saddle point for the gas-phase Ta(CH<sub>3</sub>O)I<sub>4</sub> + CH<sub>3</sub>OH → Ta(CH<sub>3</sub>O)<sub>2</sub>I<sub>3</sub> + HI protonolysis reaction, singlet path | ωB97X-D3(BJ) | r(H–I) for the bond being formed 1.72 Å | Mayer bond order of the forming H-I bond 0.74